{"compound": "atomic H adsorbed on Al-terminated θ-CuAl2(001) precovered with 13.7 H per nm²", "system": "slab cell with a surface area of 1.83 nm²", "method": "optB88-vdW//rev-vdW-DF2", "remark": "the same calculation in rev-vdW-DF2 missed its lab check on clean surfaces; the surface itself rearranges; may include a further rebuilding of the surface", "H2(g)-referenced formation energy [eV]": -0.15}
{"compound": "SiHI2 adsorbed on Ni/Si-terminated NiSi(111) precovered with 1.9 dmap per nm²", "system": "1.54 nm² cell, dmap: 1-dimethylamino-2-propoxide", "method": "rev-vdW-DF2", "remark": "this method missed its lab check on clean surfaces; the layer has a lower arrangement that the search missed", "reaction energy to form it from the gases HI, SiH4 and H2 [eV]": -2.75}
{"compound": "interstitial O atom near the interface of Al2O3 with GaN(0001)", "system": "3.2 Å into the GaN from interface 1, the Ga face, (0001), of GaN against Al2O3, bonded to 4 Ga at charge +2, bonded to 2 Ga + 1 N at charge 0, Fermi level at the VBM of GaN, against O2 molecules", "method": "HISS", "remark": "one site in one model; includes a wider rearrangement of the stack; the defect moves or rebonds away from this site; not checked against measurements", "formation energy, charge state +2 [eV]": -1.80, "formation energy, charge state +1 [eV]": -0.14}
{"compound": "H_i near the SiO2/Si0.5Ge0.5(001) interface, Si0.5Ge0.5 strained to Si", "system": "1.1 Å into the amorphous SiO2 from interface 2, bonded to 2 Si at charge +1, bonded to 1 Si at charge -1, Fermi level at the VBM of Si0.5Ge0.5, against H2 molecules", "method": "r2SCAN meta-GGA", "remark": "one site in one model; its rebonding leaves an atom further out short of a bond; its depth differs with its charge; not checked against measurements", "formation energy, charge state -1 [eV]": 1.13}
{"compound": "N substituting for O near the SiO2/Al0.25Ga0.75N interfaces on both polar faces", "system": "2.5 Å into the amorphous SiO2 from interface 2, the N face, (000-1), of Al0.25Ga0.75N against SiO2, at a site bonded to 2 Si, Fermi level at the VBM of Al0.25Ga0.75N, against N2 molecules and O2 molecules", "method": "r2SCAN meta-GGA", "remark": "one site in one model; not checked against measurements", "formation energy, charge state +1 [eV]": 4.35, "formation energy, charge state 0 [eV]": 4.95, "formation energy, charge state -1 [eV]": 6.77}
{"compound": "interstitial H near the interface of amorphous La2O3 on amorphous SiO2", "system": "3.1 Å into the amorphous La2O3 from interface 1, bonded to 1 La + 1 O at charge +1, bonded to 3 La at charge -1, Fermi level at the VBM of amorphous La2O3, against H2 molecules", "method": "HISS", "remark": "one site in one model; not checked against measurements", "formation energy, charge state +1 [eV]": -3.60, "formation energy, charge state -1 [eV]": 4.09}
{"compound": "adsorbed SiH2I on CoSi(100) (mixed Co/Si termination, 13.7 Si/nm² preadsorbed)", "system": "slab cell with a surface area of 1.17 nm²", "method": "rev-vdW-DF2", "remark": "this method missed its lab check on clean surfaces", "reaction energy to form it from the gases SiH4, HI and H2 [eV]": -1.62, "adsorption energy penalty vs. the clean surface (positive = weaker binding) [eV]": 1.11}
{"compound": "BHF adsorbed on Rh(100)", "method": "r2SCAN+rVV10//rev-vdW-DF2", "remark": "the same calculation in rev-vdW-DF2 missed its lab check; some starts fell apart, so it may be short-lived", "reaction energy to form it from the gases BH3, HF and H2 [eV]": -2.60}
{"compound": "CH3CH(CH3)NCCH3 on the (001) face of Al/Cu-terminated η2-CuAl in the b < c < a setting", "method": "RPBE//rev-vdW-DF2", "remark": "the same calculation in rev-vdW-DF2 missed its lab check", "reaction energy to form it from the gases CH4, NH3 and H2 [eV]": 4.82}
{"compound": "interstitial C near the interface of Al2O3 on 4H-SiC(0001)", "system": "0.6 Å into the amorphous Al2O3 from interface 2, the C face, (000-1), of 4H-SiC against Al2O3, bonded to 1 C + 1 O at charge +2, bonded to 1 Al + 1 C + 1 O at charge -4, Fermi level at the VBM of 4H-SiC, against graphite", "method": "r2SCAN meta-GGA", "remark": "one site in one model; includes a wider rearrangement of the stack; not checked against measurements", "formation energy, charge state 0 [eV]": -0.16, "formation energy, charge state -1 [eV]": 2.29}
{"compound": "OOH on EtCp-precovered Ir(111) (1.9 EtCp/nm²)", "system": "slab cell with a surface area of 1.61 nm²", "method": "RPBE//rev-vdW-DF2", "remark": "the same calculation in rev-vdW-DF2 missed its lab check on clean surfaces; an adsorbed state may be short-lived", "formation energy w.r.t. H2O(g) + H2(g) [eV]": 3.75}
{"compound": "Al(CH3)F adsorbate on D0₂₃-type ZrAl3(110), Al termination", "method": "r2SCAN+rVV10//rev-vdW-DF2", "remark": "the same calculation in rev-vdW-DF2 missed its lab check", "formation energy taking Al(s), CH4(g), HF(g) and H2(g) as the reference states [eV]": -1.99}
{"compound": "Cu on In's site near the interface of amorphous HfO2 on amorphous In3GaZn2O8", "system": "0.6 Å into the amorphous In3GaZn2O8 from interface 2, at a site bonded to 6 O, Fermi level at the VBM of amorphous In3GaZn2O8, against fcc Cu and tetragonal In", "method": "HSE06 hybrid DFT", "remark": "one site in one model; not converged with the cell's size; a hybrid's energy for a metal is a doubtful reference; not checked against measurements", "formation energy, charge state 0 [eV]": 3.74}
{"compound": "interstitial H atom close to the interface of amorphous Al2O3 with single-layer WSe2", "system": "4.8 Å into the amorphous Al2O3 from interface 1, bonded to 1 O at charge +1, bonded to 2 Al at charge -1, Fermi level at the VBM of monolayer WSe2, against H2 molecules", "method": "r2SCAN+rVV10", "remark": "one site in one model; includes a wider rearrangement of the stack; its depth differs with its charge; not checked against measurements", "formation energy, charge state -1 [eV]": 2.11}
{"compound": "self-trapped holes (a peroxide at charge +2) in amorphous In-Zn oxide (In:Zn = 5:1)", "system": "mean over sites at the top of the valence band, Fermi level at the conduction band minimum, against the perfect film", "method": "HSE06 (relaxed in HSE06)", "remark": "a learned potential made the glass; not checked against measurements, and a related check on crystals missed", "formation energy of the defect in the +2 charge state [eV]": 1.91, "formation energy of the defect in the +1 charge state [eV]": 1.40}
{"compound": "SiBr/ZrSi2(021) (c < a < b setting, Si-terminated)", "method": "optB88-vdW//rev-vdW-DF2", "remark": "the same calculation in rev-vdW-DF2 missed its lab check", "reaction energy to form it from the gases SiH4, HBr and H2 [eV]": -1.66}
{"compound": "COH/HfSi(210) (Si termination, lattice parameters b < c < a)", "method": "r2SCAN+rVV10//rev-vdW-DF2", "remark": "the same calculation in rev-vdW-DF2 missed its lab check", "reaction energy to form it from the gases CH4, H2O and H2 [eV]": 2.02}
{"compound": "interstitial oxygen near the interfaces of SiO2 with the two polar faces of 4H-SiC (model 3)", "system": "0.3 Å into the 4H-SiC from interface 1, the Si face, (0001), of 4H-SiC against SiO2, bonded to 2 Si at charge 0, bonded to 2 Si at charge -2, Fermi level at the VBM of 4H-SiC, against O2 molecules", "method": "r2SCAN meta-GGA", "remark": "one site in one model; its depth differs with its charge; not checked against measurements", "formation energy, charge state -1 [eV]": 2.17, "formation energy, charge state -2 [eV]": 2.97}
{"compound": "Ga substituting for Si near the Si3N4/Al0.25Ga0.75N interfaces on both polar faces", "system": "1.7 Å into the amorphous Si3N4 from interface 1, the metal face, (0001), of Al0.25Ga0.75N against Si3N4, at a site bonded to 4 N, Fermi level at the VBM of Al0.25Ga0.75N, against α-Ga and Si", "method": "r2SCAN meta-GGA", "remark": "one site in one model; not checked against measurements", "formation energy, charge state 0 [eV]": 3.54, "formation energy, charge state -1 [eV]": 4.02}
{"compound": "SiH3SiHSiH3 adsorbed on Si-terminated PtSi(011) (axes b < a < c) precovered with 3.8 CH2CHCH2 per nm²", "system": "1.58 nm² cell", "method": "optB88-vdW//rev-vdW-DF2", "remark": "the same calculation in rev-vdW-DF2 missed its lab check on clean surfaces", "formation energy w.r.t. SiH4(g) + H2(g) [eV]": -0.79, "adsorption energy penalty vs. the clean surface (positive = weaker binding) [eV]": 0.39}
{"compound": "N on O's site near the interface of monoclinic HfO2(001) on amorphous SiO2", "system": "0.5 Å into the monoclinic HfO2 from interface 2, at a site bonded to 2 Hf + 1 Si, Fermi level at the VBM of monoclinic HfO2, against N2 molecules and O2 molecules", "method": "HISS", "remark": "one site in one model; not checked against measurements", "formation energy, charge state +2 [eV]": 2.28, "formation energy, charge state +1 [eV]": 3.80, "formation energy, charge state 0 [eV]": 5.19, "formation energy, charge state -1 [eV]": 8.01}
{"compound": "Me-amd adsorbed on Ru(10-15) precovered with 17.7 Si per nm²", "system": "1.35 nm² cell, Me-amd: N,N'-dimethylacetamidinate", "method": "RPBE//rev-vdW-DF2", "remark": "the same calculation in rev-vdW-DF2 missed its lab check on clean surfaces; the surface itself rearranges; the layer rearranges into a lower form than its reference; the layer is metastable", "reaction energy to form it from the gases CH4, NH3 and H2 [eV]": 4.29, "adsorption energy penalty vs. the clean surface (positive = weaker binding) [eV]": 0.26}
{"compound": "oxygen interstitial near the heterointerface of an amorphous HfO2 film on amorphous InGa3Zn2O8", "system": "0.4 Å into the amorphous InGa3Zn2O8 from interface 2, bonded to 1 Ga + 1 Hf + 1 O at charge 0, bonded to 1 Ga + 2 Hf + 1 Zn at charge -2, Fermi level at the VBM of amorphous InGa3Zn2O8, against O2 molecules", "method": "HISS", "remark": "one site in one model; not checked against measurements", "formation energy, charge state 0 [eV]": 0.51, "formation energy, charge state -1 [eV]": 3.41, "formation energy, charge state -2 [eV]": 5.51}
{"compound": "SiH3SiH2SiH2 adsorbed on Sc/Si-terminated ScSi(010) (axes c < a < b)", "method": "RPBE//rev-vdW-DF2", "remark": "the same calculation in rev-vdW-DF2 missed its lab check; an adsorbate has partly split", "formation energy w.r.t. SiH4(g) + H2(g) [eV]": -0.78}
{"compound": "adsorbed Hf(NH3)I on Hf/N-terminated HfN(100)", "method": "rev-vdW-DF2", "remark": "this method missed its lab check", "formation energy taking Hf(s), HI(g), NH3(g) and H2(g) as the reference states [eV]": -1.98}
{"compound": "CH2CC adsorbed on Si/Ti-terminated Ti5Si3(0001)", "method": "RPBE//rev-vdW-DF2", "remark": "the same calculation in rev-vdW-DF2 missed its lab check; the program warned about an electronic state", "formation energy w.r.t. CH4(g) + H2(g) [eV]": 3.62}
{"compound": "interstitial O near the interface of SiO2 on GaN(1-100)", "system": "0.5 Å into the amorphous SiO2 from interface 1, bonded to 2 Si at charge 0, bonded to 2 Si at charge -2, Fermi level at the VBM of GaN, against O2 molecules", "method": "HISS", "remark": "one site in one model; the defect moves or rebonds away from this site; not converged with the cell's size; not checked against measurements", "formation energy, charge state -2 [eV]": 4.88}
{"compound": "SiH3 adsorbed on Si-terminated NbSi2(10-12) precovered with 5.2 I per nm²", "system": "slab cell with a surface area of 1.53 nm²", "method": "r2SCAN+rVV10//rev-vdW-DF2", "remark": "the same calculation in rev-vdW-DF2 missed its lab check on clean surfaces; the layer rearranges into a higher form than its reference, and a lower one may exist; an adsorbed state may be short-lived", "formation energy w.r.t. SiH4(g) + H2(g) [eV]": -0.67, "adsorption energy penalty vs. the clean surface (positive = weaker binding) [eV]": 0.31}
{"compound": "NiN adsorbed on the Al-terminated NiAl(100) surface", "method": "optB88-vdW//rev-vdW-DF2", "remark": "the same calculation in rev-vdW-DF2 missed its lab check", "formation energy E_f with respect to solid nickel and gaseous NH3 and H2 [eV]": -0.10}
{"compound": "O vacancy near the interface of Hf0.5Zr0.5O2/SiO2 on the (001) surface of Si", "system": "2.7 Å into the amorphous SiO2 from interface 2, the first interface of SiO2 with Hf0.5Zr0.5O2, at a site bonded to 2 Si, Fermi level at the VBM of Si, against O2 molecules", "method": "HISS", "remark": "one site in one model; not converged with the cell's size; not checked against measurements", "formation energy, charge state +2 [eV]": 5.40}
{"compound": "CH3CH(CH2)CH3 adsorbed on Al/Ru-terminated RuAl(110)", "method": "r2SCAN+rVV10//rev-vdW-DF2", "remark": "the same calculation in rev-vdW-DF2 missed its lab check; the slab's lower magnetic state isn't used", "formation energy w.r.t. CH4(g) + H2(g) [eV]": 1.90}
{"compound": "Ga vacancy near the Al2SiO5/GaN(0001) interface", "system": "d = 6.1 Å into GaN from interface 1, the (0001) (Ga-polar) face of GaN against Al2SiO5, 4-fold N coordination, Fermi level at the GaN valence-band maximum, vs. α-Ga", "method": "HISS", "remark": "one site in one model; a broken-symmetry spin state; a hybrid's energy for a metal is a doubtful reference; not checked against measurements", "formation energy, charge state +1 [eV]": 6.73}